Calculated properties

Calculations on Cs₂TeSeS [#9] with r2SCAN+rVV10 yield a change of the mean refractive index with pressure of 130.18 10⁻³ per GPa, a largest stress-optic coefficient of 164.8 per TPa, a largest acousto-optic figure of merit for longitudinal sound of 1453.46 10⁻¹⁵ s³/kg and a largest Brillouin figure n⁷p²/ρv of 9528 10⁻⁹ m² s/kg.

With r2SCAN+rVV10, we obtain for the (401) surface of La₄GeI₅ [#12] a surface energy of 0.32 J/m².